{"compound": "PbAgO2", "space_group": "P4/mmm", "method": "DFT (LDA)", "DOS near E_F (about ±0.2 eV) [states/eV per atom]": 0.247, "average Fermi velocity [10⁵ m/s]": 6.386}
{"compound": "Ag3CuAu2Sn2", "space_group": "Amm2", "system": "lattice parameters set to Ag3CuNi2Sn2 values", "method": "DFT (LDA)", "DOS near E_F (about ±0.2 eV) [states/eV per atom]": 0.243}